rev-vdW-DF2 predicts that B substituting for one Ti atom 1.0 Å beneath the Si-terminated (021) surface of C49-TiSi2 (axes a < c < b, B relaxes off the site) (remark: this method missed its lab check on pure metals; the real surface would probably be partly covered by its own adatoms; a host atom moved far off its site; metastable, as a structure with a displaced host atom lies lower; reference state: a host atom moved far off its site) has a segregation energy ΔE_seg referenced to a like site 4.5 Å beneath the surface (negative values favour this site) of -0.93 eV.

r2SCAN+rVV10 predicts that aluminum–cerium co-doped tetragonal Hf0.5Zr0.5O2 (P42/nmc), on 12.5% and 6.25% of cation sites respectively, with 3.12% of O sites vacant as compensation (zero external stress, random alloy modelled by one Hf13Zr13Al4Ce2O62 SQS) (remark: this method missed its lab check; the tetragonal cell is distorted, and is tetragonal only on average) has an energy relative to the polar orthorhombic Pca2_1 phase of -52.3 meV per formula unit.

LAK on r2SCAN geometries gives an O atom (bonded to 2 In and 2 Zn at 2.01 to 2.19 Å) in amorphous In-Zn oxide (In:Zn = 1:1) (defect-free, quenched sample 1) (remark: such values missed their lab check; a learned potential made the glass) an electric quadrupole coupling constant C_Q of the O-17 nucleus of 2.37 MHz.

scalar-relativistic ωB97M-V gives an isolated pair of neutral Sn and I atoms (lowest electronic state found, head-on collision, by centre-of-mass energy) (remark: not checked against measurements) a minimum internuclear distance at a collision energy of 1 eV of 2.095 Å, a minimum internuclear distance at a collision energy of 3 eV of 2.007 Å, a minimum internuclear distance at a collision energy of 10 eV of 1.821 Å, a minimum internuclear distance at a collision energy of 30 eV of 1.574 Å, a minimum internuclear distance at a collision energy of 100 eV of 1.267 Å and a minimum internuclear distance at a collision energy of 300 eV of 1.007 Å.

PBEsol ΔSCF on r2SCAN+rVV10 geometries gives a surface Ru atom (bonded to 6 Al and 4 Ru, and to W of the adsorbate; 0.4 Å below the adsorbate-free surface's top heavy atom) beside intact adsorbed WF6 on bare RuAl(110) (coverage 1.00 per nm²) (remark: its lab check passed, but had no case like this; partly dissociated, with a bond stretched by over 18%; its calibration, in a metal, may not carry over; at best metastable, as a reacted form is lower) a Ru 3d5/2 binding energy (referenced to the Fermi level, calibrated to one measured line) of 279.13 eV.

r2SCAN+rVV10 gives the reaction N-H* + Zr(NEtMe)4 → N-Zr(NEtMe)3* + HNEtMe (first ligand exchange) on β-Si3N4(0001) with mixed NH2 (6.0 per nm²) and NH (6.0 per nm²) termination (1.50 nm² slab cell) a Zr-N internuclear distance across the new bond in the optimized product structure of 2.08 Å.

HSE06 predicts that the Li_i defect in bixbyite indium oxide in Ia-3, no. 206 (remark: a lower state may be missing; this method missed its lab check) has a maximum stable charge state of 1 e and a lowest stable net charge of 0.00 e.

LAK + Boltzmann transport with a constant relaxation time predicts that cubic Ru9Zn7Sb8 in Fm-3m, no. 225 (r²SCAN geometry) (remark: the same calculation in r2SCAN missed its lab check on Hall coefficients for a constant mean free path; the mean Hall coefficient's sign depends on the scattering that is assumed) has a low-field Hall coefficient R0 at T = 295 K of -1.80 ×10⁻¹⁰ m³/C.

RPBE//rev-vdW-DF2 predicts that the reaction CH3NH* → CH3N* + H* on Ru(10-15) (remark: not checked against measurements) has a reaction energy with each species adsorbed separately of -0.11 eV.

r2SCAN+rVV10 predicts that the reaction Si-H* + HfCl4 → Si-Cl* + HfHCl3 on 4H-SiC(0001) slab with every top-layer silicon atom terminated by one hydrogen atom (lateral cell area: 0.98 nm²) (remark: on the hexagonally stacked one of this polytype's two terraces) has a Bader partial charge on the reacting Si atom in the transition-state structure of 2.79 e, a Bader partial charge on the reacting H atom in the transition-state structure of -0.68 e, a Bader partial charge on the reacting Hf atom in the transition-state structure of 2.39 e and a Bader partial charge on the reacting Cl atom in the transition-state structure of -0.66 e.

r2SCAN+rVV10 predicts that Ta_6 on α-cristobalite SiO2(101) with 4.9 F/nm² (most stable structure located, not reacted with the substrate) (remark: this method missed its lab check; rests on an intact structure that is metastable against reacting with the surface; the program warned about an electronic state) has an energy to remove one atom from the cluster as an isolated adatom of 6.10 eV.

B3LYP-D4/C-PCM gives the first transition state in the aqueous cleavage of the Si-F bond of Si(OSiH3)(OH)2-F (a cluster model of fluorinated SiO2) by acid hydrolysis with H3O⁺ (3 further explicit waters, etchant at 1 mol/L, associative path; at this point: Si-O forms) a r(Si–F_leaving) of 1.643 Å, a magnitude of the imaginary frequency ν‡ of 151 cm-1, a d(Si–O) of the forming bond of 2.285 Å and an entering group–reaction centre–leaving group angle of 178 degrees.

HSE06 on r2SCAN+rVV10 geometries gives antipolar o-HfO2 (Pbca) with Ce substituted at 6.25% of the cation sites (in-plane cell vectors of the polar phase's (111) plane scaled by -2% biaxial strain, own orientation of lowest energy, one special quasi-random Hf30Ce2O64 cell) (remark: not checked against measurements) an E_HOMO − E_HOMO(polar Pca2_1 film), anion-aligned of -0.12 eV and a conduction-band offset relative to the polar Pca21 film (anion-aligned) of 0.05 eV.

HSE06 on r2SCAN geometries gives an Cu atom inserted into amorphous ZnSnO3 (EF at midgap) (remark: not checked against measurements; a learned potential made the glass) a preferred charge state of 2 e.

r2SCAN with half a core hole gives an O atom (neighbours Zn at 1.90 Å (which has 5 O), In at 2.04 Å (5 O), In at 2.19 Å (6 O)) in InGaZnO4 (amorphous) (quenched sample no. 2, free of defects, convolved with a 1 eV broadening function, energies calibrated on the observed peak of ZnO) (remark: such values missed their lab check; a learned potential made the glass) an oxygen K-edge photoabsorption onset (defined by σ reaching 0.25 Mb) of 530.98 eV, a centroid energy of the O K-edge absorption spectrum between 528 and 548 eV of 538.51 eV, an O K-edge XANES peak energy (peak 1 of 3) of 533.3 eV, a hν at the 2nd of 3 O K-edge absorption maxima of 537.0 eV and an O K-edge photoabsorption peak location (no. 3 of 3) of 539.3 eV.

ωB97M-V//ωB97X-D3(BJ) gives the gas-phase dissociation Si(tBu)Cl3 → SiCl3 + tBu (remark: not checked against measurements) a dissociation energy at 0 K of 3.73 eV.

HSE06 ΔSCF on r2SCAN geometries predicts that the metal atom (of those within 4 Å) whose 1s level changes most at interstitial H (charge +1) in amorphous oxide with a metal composition of In:Ga:Zn = 1:2:1 (remark: not checked against measurements; a learned potential made the glass; without the cell's charged background, about 0.2 eV higher per unit of positive charge; some sites include a lasting rearrangement of the glass) has a mean shift in Ga 2p core-electron binding energy (ΔCEBE) across 5 sites where the atom is gallium, measured from that element's average in the defect-free film of 0.14 eV, a lowest Ga 2p chemical shift from the mean gallium binding energy in the defect-free film (5 sites where the atom is gallium) of -0.25 eV, a ΔBE(Ga 2p) relative to the Ga mean in the defect-free film (max of 5 Ga sites) of 0.86 eV, a mean shift in In 3d core-electron binding energy (ΔCEBE) across 5 sites where the atom is indium, measured from that element's average in the defect-free film of 0.24 eV, a lowest In 3d chemical shift from the mean indium binding energy in the defect-free film (5 sites where the atom is indium) of 0.02 eV and a ΔBE(In 3d) relative to the In mean in the defect-free film (max of 5 In sites) of 0.43 eV.

HSE06 ΔSCF on r2SCAN+rVV10 geometries gives a surface O atom (bonded to 5 Al; 2.2 Å below the adsorbate-free surface's top heavy atom; one of 2 alike) beside reacted ZrCp(NMe2)3 (split into C6H18N3Zr (on Al and O) and C5H5 (on Al)) on bare alpha-Al2O3 (0001) (adsorbed at a surface density of 0.73 × 10¹⁴ per cm²) (remark: its lab check passed, but had no case like this; other products may be lower) a binding energy Eb of the oxygen 1s level with respect to the vacuum level of the surface without adsorbates (calibrated to one measured line) of 535.52 eV and an O 1s BE shift from the substrate signal of 0.28 eV.

PBEsol predicts that Ca+Ti co-substituted rocksalt AlN (cation-site fractions: 8.33% Ca, 8.33% Ti) (zero external stress, random alloy modelled by one Al40Ca4Ti4N48 SQS) (remark: the same calculation in r2SCAN+rVV10 missed its lab check) has a ΔE vs. wurtzite (B4) of 163.5 meV per formula unit.

HSE06 (relaxed in HSE06) + transition-state theory with r2SCAN prefactors predicts that V_O in a-In-Ga-O (In:Ga = 1:5) (180-atom supercell, sample 6) (remark: a learned potential made the glass; not checked against measurements; corrected for the glass's own relaxation) has a lg(D / cm² s⁻¹) at 100 °C, Fermi level at EC, with trapping at charge 0 of -34.1, a lg(D / cm² s⁻¹) at 200 °C, Fermi level at EC, with trapping at charge 0 of -27.0, a lg(D / cm² s⁻¹) at 300 °C, Fermi level at EC, with trapping at charge 0 of -22.4 and a lg(D / cm² s⁻¹) at 400 °C, Fermi level at EC, with trapping at charge 0 of -19.1.

DD-RSH-CAM gives the W_i defect in o-hafnium oxide in Pca21, no. 29 (remark: a lower state may be missing; spin-orbit coupling matters here, and is left out; less sure for a partly filled d or f shell; this method missed its lab check) an E(+2/+1) - E_VBM of 4.49 eV, an E_CBM - E(+2/+1) of 2.62 eV, an E(+1/0) - E_VBM of 5.15 eV and an E_CBM - E(+1/0) of 1.95 eV.

harmonic transition-state theory on rev-vdW-DF2 gives the reaction CH3C* → CH3* + C* on Si-terminated TiSi(210) (axes b < c < a) (remark: this method missed its lab check on barriers) a decadic logarithm of the forward rate coefficient in s⁻¹ at 200 °C of -8.1, a decadic logarithm of the forward rate coefficient in s⁻¹ at 300 °C of -4.3 and a decadic logarithm of the forward rate coefficient in s⁻¹ at 400 °C of -1.5.

ωB97M-V/SMD//B3LYP-D4 predicts that the aqueous cleavage of the Hf-N bond of Hf(NH2)3-NHHf(NH2)3 (a cluster model of a nitrogen-rich nitride of Hf) by OH⁻ (extra explicit H2O: 3, etchant: 1 mol/L, reaction type: hydrolysis) (remark: this method missed its lab check; the metal has fewer neighbors than in many solids, so may react far more easily than its film; the metal may hold too few waters; ωB97M-V's barriers on metals are below measured ones; forms with a further bridge, which can be much lower, were left out) has an electronic part (gas phase) of the Gibbs activation barrier at 25 °C of -75.8 kJ mol⁻¹, a solvation contribution to the Gibbs free energy of activation (implicit solvent, 25 °C) of 126.8 kJ mol⁻¹, a zero-point vibrational energy (ZPVE) contribution to the Gibbs energy of activation at 25 °C of -1.4 kJ mol⁻¹, a thermal contribution to the activation enthalpy (excluding zero-point energy) at 25 °C of -3.6 kJ mol⁻¹ and a −TΔS‡ at 25 °C of 8.3 kJ mol⁻¹.

transition-state theory on rev-vdW-DF2//r2SCAN+rVV10 gives the reaction Ru(tmm)(CO)3 → Ru(tmm)(CO)2* + CO (Ru(tmm)(CO)3 = tricarbonyl(trimethylenemethane)ruthenium) at a full inhibitor layer of ethanol (bound by EtOH + OH* → C2H5O* + H2O; 4.1 per nm²) on a-TiO2 slab with 4.1 surface OH per nm² (A = 1.46 nm², P = 10 Pa) (remark: not checked against measurements; one patch of a glass that a learned potential made; with estimated vibrations) a log10 of the site-normalised net rate (s⁻¹) at 150 °C, parallel reactions not considered of -19.5, a log10 of the site-normalised net rate (s⁻¹) at 250 °C, parallel reactions not considered of -16.0 and a log10 of the site-normalised net rate (s⁻¹) at 350 °C, parallel reactions not considered of -13.5.